gas-phase dissociative electron attachment e⁻ + Zr(OEt)3 → Zr(OEt)2⁻ + OEt by B2GP-PLYP-D3(BJ)//ωB97X-D3(BJ) (remark: not checked against measurements; a structure keeps a stray imaginary mode) → reaction threshold energy from thermochemistry at 0 K 4.64 eV
O⁺ fragment ion production via e⁻ + ReO2 → ReO + O⁺ + 2e⁻ in the gas phase by PBE0-D3(BJ)//ωB97X-D3(BJ) (remark: not checked against measurements; a ground state's spin is unsure; lacks the spin-orbit correction) → reaction threshold energy from thermochemistry at 0 K 20.69 eV
the gas-phase ion-pair formation e⁻ + YCl3 → YCl2⁺ + Cl⁻ + e⁻ by r2SCAN-D4//ωB97X-D3(BJ) (remark: not checked against measurements) → reaction threshold energy from thermochemistry at 0 K 8.27 eV
gas-phase ion-pair formation e⁻ + PH2(OtBu) → PH2⁻ + OtBu⁺ (rearranged) + e⁻ by B2GP-PLYP-D3(BJ)//ωB97X-D3(BJ) (remark: not checked against measurements) → reaction threshold energy from thermochemistry at 0 K 8.06 eV
gas-phase electron-impact dissociative ionization e + CHF2CHF → C2HF3⁺ + H + 2e, parent molecule: 1,2,2-trifluoroethyl radical by r2SCAN-D4//ωB97X-D3(BJ) (remark: not checked against measurements) → reaction threshold energy from thermochemistry at 0 K 11.61 eV
gas-phase DEA reaction CHCl2Br + e⁻ → CHCl2 + Br⁻ by ωB97M-V//ωB97X-D3(BJ) (remark: not checked against measurements) → reaction threshold energy from thermochemistry at 0 K -0.79 eV
gas-phase dissociative electron attachment e⁻ + SiF3(OSiMe3) → SiF2(OSiMe3)⁻ + F by PBE0-D3(BJ)//ωB97X-D3(BJ) (remark: not checked against measurements) → reaction threshold energy from thermochemistry at 0 K 4.86 eV
the gas-phase dissociative electron attachment e⁻ + AlMe2(OEt) → AlMe(OEt) + CH3⁻ by CCSD(T)//ωB97X-D3(BJ) (remark: not checked against measurements) → reaction threshold energy from thermochemistry at 0 K 3.47 eV
the gas-phase ion-pair formation e⁻ + SiH3OO → O2⁻ + SiH3⁺ + e⁻, parent molecule: silylperoxyl radical by PBE0-D3(BJ)//ωB97X-D3(BJ) (remark: not checked against measurements) → reaction threshold energy from thermochemistry at 0 K 9.83 eV
gas-phase dissociative ionization e⁻ + Ir(hfac)(CO) → Ir(hfac) + CO⁺ + 2 e⁻, hfac: hexafluoroacetylacetonato by PBE0-D3(BJ)//ωB97X-D3(BJ) (remark: not checked against measurements) → reaction threshold energy from thermochemistry at 0 K 17.10 eV
the gas-phase dissociative electron attachment e⁻ + Ge(SiCl3)Cl3 → GeCl3⁻ + SiCl3 by ωB97M-V//ωB97X-D3(BJ) (remark: not checked against measurements) → reaction threshold energy from thermochemistry at 0 K -0.94 eV
the gas-phase dissociative ionization e⁻ + GaCl2(OH2) → GaCl(OH2) + Cl⁺ + 2 e⁻ by PBE0-D3(BJ)//ωB97X-D3(BJ) (remark: not checked against measurements) → reaction threshold energy from thermochemistry at 0 K 15.35 eV
gas-phase dissociative ionization e⁻ + CoCp(N2) → CoCp⁺ + N2 + 2 e⁻ by B2GP-PLYP-D3(BJ)//ωB97X-D3(BJ) (remark: not checked against measurements) → reaction threshold energy from thermochemistry at 0 K 8.25 eV
the gas-phase dissociative electron attachment e⁻ + SiF2Cl → SiFCl + F⁻ by ωB97M-V//ωB97X-D3(BJ) (remark: not checked against measurements) → reaction threshold energy from thermochemistry at 0 K 1.06 eV
gas-phase DEA reaction ZrHCl2 + e⁻ → ZrCl2 + H⁻ by CCSD(T)//ωB97X-D3(BJ) (remark: not checked against measurements) → reaction threshold energy from thermochemistry at 0 K 2.39 eV
the gas-phase dissociative ionization e⁻ + NbF2Cl2 → NbFCl2⁺ + F + 2 e⁻ by ωB97M-V//ωB97X-D3(BJ) (remark: not checked against measurements) → reaction threshold energy from thermochemistry at 0 K 13.81 eV
gas-phase dissociative electron attachment e⁻ + GeMe2(OMe)2 → GeMe(OMe)2 + CH3⁻ by r2SCAN-D4//ωB97X-D3(BJ) (remark: not checked against measurements) → reaction threshold energy from thermochemistry at 0 K 3.26 eV
gas-phase DEA reaction AsO2Cl + e⁻ → AsOCl + O⁻ by ωB97M-V//ωB97X-D3(BJ) (remark: not checked against measurements) → reaction threshold energy from thermochemistry at 0 K 1.19 eV
gas-phase dissociative electron attachment e⁻ + Rh(EtCp)(C2H4)2 → Rh(EtCp)(C2H4)⁻ + C2H4 by PBE0-D3(BJ)//ωB97X-D3(BJ) (remark: not checked against measurements) → reaction threshold energy from thermochemistry at 0 K 0.75 eV
the gas-phase dissociative ionization e⁻ + Sn(O2CH) → Sn⁺ + O2CH + 2 e⁻ by r2SCAN-D4//ωB97X-D3(BJ) (remark: not checked against measurements) → reaction threshold energy from thermochemistry at 0 K 11.20 eV
the gas-phase dissociative ionization e⁻ + MoCl2(OMe) → MoCl(OMe) + Cl⁺ + 2 e⁻ by r2SCAN-D4//ωB97X-D3(BJ) (remark: not checked against measurements) → reaction threshold energy from thermochemistry at 0 K 17.31 eV
gas-phase dissociative electron attachment e⁻ + CoCp(CO) → CoCp⁻ + CO by B2GP-PLYP-D3(BJ)//ωB97X-D3(BJ) (remark: not checked against measurements; a structure keeps a stray imaginary mode) → reaction threshold energy from thermochemistry at 0 K 1.31 eV
the gas-phase dissociative electron attachment e⁻ + FeCp(SiH3)(CO) → Fe(SiH3)(CO) + Cp⁻ by ωB97M-V//ωB97X-D3(BJ) (remark: not checked against measurements) → reaction threshold energy from thermochemistry at 0 K 1.34 eV
reaction Rh(PH3)(g) + e⁻ → Rh⁻(g) + PH3(g) by ωB97M-V//ωB97X-D3(BJ) (remark: not checked against measurements; an atom's spin-orbit lowering may be too small) → reaction threshold energy from thermochemistry at 0 K 0.90 eV
gas-phase electron-impact dissociative ionization e + SiH3I → SiH2I⁺ + H + 2e by ωB97M-V//ωB97X-D3(BJ) (remark: not checked against measurements) → reaction threshold energy from thermochemistry at 0 K 11.39 eV
Br⁺ fragment ion production via e⁻ + ZnBr2 → ZnBr + Br⁺ + 2e⁻ in the gas phase by CCSD(T)//ωB97X-D3(BJ) (remark: not checked against measurements) → reaction threshold energy from thermochemistry at 0 K 15.58 eV
O⁺ fragment ion production via e⁻ + NiOBr → NiBr + O⁺ + 2e⁻ in the gas phase by r2SCAN-D4//ωB97X-D3(BJ) (remark: not checked against measurements; the double hybrid and the other functionals disagree) → reaction threshold energy from thermochemistry at 0 K 17.87 eV
Br-loss channel forming MoClBr2⁻ in DEA to gaseous MoClBr3 by r2SCAN-D4//ωB97X-D3(BJ) (remark: not checked against measurements) → reaction threshold energy from thermochemistry at 0 K 0.66 eV
ion-pair production in the gas phase (e + Al(GeH3)Cl2 → GeH3⁺ + AlCl2⁻ + e) by CCSD(T)//ωB97X-D3(BJ) (remark: not checked against measurements) → reaction threshold energy from thermochemistry at 0 K 8.61 eV
Cl⁺ fragment ion production via e⁻ + HfCl4(AsH3) → HfCl3(AsH3) + Cl⁺ + 2e⁻ in the gas phase by PBE0-D3(BJ)//ωB97X-D3(BJ) (remark: not checked against measurements) → reaction threshold energy from thermochemistry at 0 K 18.03 eV
the gas-phase dissociative ionization e⁻ + SiH2=NH → SiHNH + H⁺ + 2 e⁻, parent molecule: silanimine by CCSD(T)//ωB97X-D3(BJ) (remark: not checked against measurements) → reaction threshold energy from thermochemistry at 0 K 17.02 eV
gas-phase ion-pair formation e⁻ + FeCp(SiH3)(CO)2 → FeCp(CO)2⁺ + SiH3⁻ + e⁻ by B2GP-PLYP-D3(BJ)//ωB97X-D3(BJ) (remark: not checked against measurements; the double hybrid and the other functionals disagree) → reaction threshold energy from thermochemistry at 0 K 9.70 eV